Simulation summary

crystal & symmetry & system & method & remark & result \\
\hline
TiAlN2 & I41/amd & Si migration by the interstitial mechanism, an ordered alloy & r2SCAN & - & Bader atomic charge of silicon in the transition-state configuration 0.86 e; magnetic moment of Si at the transition state 0.0 μB; saddle-point relaxation volume 23.2 Å^3; minimum Si-N distance at the transition state 1.73 Å; minimum Si-Al distance at the transition state 2.03 Å; minimum Si-Ti distance at the transition state 2.15 Å \\
Rh & Fm-3m, No. 225 & uniaxial strain ε_zz, z ⊥ (100), ε_xx = ε_yy = ε_xy = 0 & r2SCAN & run without spin, though a magnetic state lies lower at the highest stress; past the first instability in r2SCAN & stiffness of the softest long-wavelength acoustic mode at a tensile strain of 12% 67.5 GPa; stiffness of the softest long-wavelength acoustic mode at a tensile strain of 18% 17.8 GPa \\
amorphous WO₃ with 4.1 × 10¹⁴ OH/cm² (model of W native oxide) & - & inhibitor layer of butylphosphonic acid (bound by BuPO3H2 + OH* → PC4H10O3* + H2O), 1.46 nm² supercell & rev-vdW-DF2//r²SCAN+rVV10 & r2SCAN+rVV10 missed its lab check on layers' densities and losses; one patch of a glass that a learned potential made & ΔE_rxn per added molecule, 0 → 0.7 nm⁻² -1.11 eV \\
bare Ru(0001) & - & H2O adsorbed on a full inhibitor layer of benzaldehyde (bound by benzaldehyde → C7H5O* + ½ H2; 2.5 per nm²), 1.57 nm² cell & r²SCAN+rVV10 & includes a rearrangement of the surface & minimum O(molecule)–Ru(surface) distance 2.19 Å; minimum H(molecule)–O(surface) distance 1.56 Å; adsorption-induced elongation of the molecule's longest-stretched O-H bond 4 %; net Bader charge on the adsorbed molecule 0.05 e \\
a-In–Ga–Zn–O with cation ratio In:Ga:Zn = 4:1:1 & - & 12 Zn atoms, melt-quench model no. 1, without defects & r²SCAN with semicore states & such values missed their lab check; a learned potential made the glass & absolute zinc-67 quadrupolar coupling C_Q averaged over all zinc atoms 23.4 MHz; mean absolute ⁶⁷Zn quadrupolar coupling constant C_Q over the 9 sites coordinated by 4 O atoms 23.8 MHz \\
F_O in amorphous In-Ga-Zn-O (In:Ga:Zn = 4:2:3) & - & oxygen position formerly bound to zinc (2.08 Å) and indium (2.11, 2.18, 2.21 Å), electron chemical potential at the CBM, atomic references ½F₂ and ½O₂ & HSE06 & a learned potential made the glass; not checked against measurements; one site in one model & E_form, charge state +1 -1.12 eV; E_form, charge state -1 0.78 eV \\
N-vacancy defect near the interface of pseudomorphically strained Al₀.₂₅Ga₀.₇₅N on GaN(0001) & - & 4.1 Å into the Al0.25Ga0.75N from interface 2, the N face, (000-1), of GaN against Al0.25Ga0.75N, at a site bonded to 1 Al + 3 Ga & HSE06 & one site in one model; this method missed its lab check & Fermi contact coupling of 69Ga at the atom carrying the most spin, charge state +2 83.7 MHz \\
one Pb atom on free-standing graphene with a six-atom hole (one ring) whose 6 rim atoms are replaced by N & - & - & r²SCAN+rVV10 & this method missed its lab check & maximum binding energy over all sites, relative to the free atom (positive = bound) 4.74 eV; energy relative to bulk Pb at its deepest site -1.64 eV; energy change from an adatom on the pristine sheet to the most stable site -4.27 eV \\
the gas-phase dissociation Pd(hfac)⁻ → Pd + hfac⁻ & - & hfac: hexafluoroacetylacetonato & ωB97M-V//ωB97X-D3(BJ) & not checked against measurements & 0 K dissociation energy 0.58 eV \\
an O vacancy near the interface of SiO2 on Si(001) (model 2) & - & 1.4 Å into the amorphous SiO2 from interface 1, total charge 0, reaction: Si-Si + H2O → Si-OH + H-Si & r²SCAN + harmonic transition-state theory & one path at one site in one model; the reactants have a lower arrangement; only H's modes are counted, with one too many at the saddle; no tunnelling; not checked against measurements & ratio of forward rate constants for H and D, k_f(H)/k_f(D), at 125 °C 1.9; ratio of forward rate constants for H and D, k_f(H)/k_f(D), at 400 °C 1.4 \\
the B20 CoSi(001) / 7 atomic planes of Ti-terminated rock-salt TiN(111) / B20 CoSi(001) junction & - & listed from the bottom up, matched at 5:12:5 surface cells, strained by up to 2.4%, each crystal's close-packed rows turned from the last one's by 7° then 7° & r²SCAN + Landauer transport & this method missed its lab check on sharp joins of pure metals; an idealized interface; may not be converged; sensitive to the cell, as the crystal has few channels & specific resistance 58.9 fΩ m²; R̄ 79.1 %; areal Landauer conductance 0.01341 ×10¹⁵ S/m² \\
4H-SiC & - & vanadium substitutional on C, 4H polytype, V displaced from the quasi-cubic C site into a vacancy-interstitial-like configuration, q = +3, defect density 1e20 cm^-3, without phonon-carrier scattering & PBEsol (partly with r²SCAN force constants) + T-matrix and Boltzmann transport & the same calculation in r2SCAN missed its lab check on dopants that give free carriers; the defect's scattering is probably a little low; from a small supercell, whose images affect the defect strongly & mean phonon-defect scattering rate at 2 THz (force-constant perturbation only) 0.87 ns⁻¹; mean phonon-defect scattering rate at 3 THz (force-constant perturbation only) 7.8 ns⁻¹; mean phonon-defect scattering rate at 4 THz (force-constant perturbation only) 95 ns⁻¹; mean phonon-defect scattering rate at 6 THz (force-constant perturbation only) 150 ns⁻¹; mean phonon-defect scattering rate at 8 THz (force-constant perturbation only) 190 ns⁻¹; mean phonon-defect scattering rate at 12 THz (force-constant perturbation only) 230 ns⁻¹ \\